DFT results

cubic Mo3Al (Pm-3n), random distribution of molybdenum vacancies, 8% of Mo sites, equivalent to 6.2 per 100 total lattice sites by GGA-PBEsol → root-mean-square displacement of the atoms from their lattice sites 0.07 Å, largest principal strain against the perfect crystal at equal volume (in any cell, uncertain by up to 2 points) 0.4 %
tetragonal WSi2 (I4/mmm), random distribution of tungsten vacancies, 10% of W sites, equivalent to 3.2 per 100 total lattice sites by GGA-PBEsol → root-mean-square displacement of the atoms from their lattice sites 0.06 Å, largest principal strain against the perfect crystal at equal volume (in any cell, uncertain by up to 2 points) 0.6 %
tetragonal Mo2N (I41/amd), Al randomly substituted for Mo, 5% of Mo sites, equivalent to 3.1 per 100 total lattice sites by GGA-PBEsol (remark: the perfect host distorts too; even the perfect host changes shape in PBEsol, so it may not keep this structure) → root-mean-square displacement of the atoms from their lattice sites 0.08 Å, largest principal strain against the perfect crystal at equal volume (in any cell, uncertain by up to 2 points) 1.9 %
orthorhombic TiSi2 (Fddd), C randomly substituted for Si, 4% of Si sites, equivalent to 2.9 per 100 total lattice sites by GGA-PBEsol → root-mean-square displacement of the atoms from their lattice sites 0.16 Å, largest principal strain against the perfect crystal at equal volume (in any cell, uncertain by up to 2 points) 0.5 %